Simulation summary

Compound, Space group, System, Theory, ¹⁴N nuclear quadrupole coupling constant [MHz], N↑ − N↓ in the atom's Voronoi cell [electrons]
wurtzite aluminum nitride, P63mc, "Li–S defect pair (Li_Al–S_N), charge +1, spin 1, about Cs symmetry, nucleus: N with 3 Al at 1.89 to 1.93 Å and 1 Li at 2.10 Å, with the most spin, mean of 2 alike", r2SCAN on HSE06 geometries, 5.08, 0.714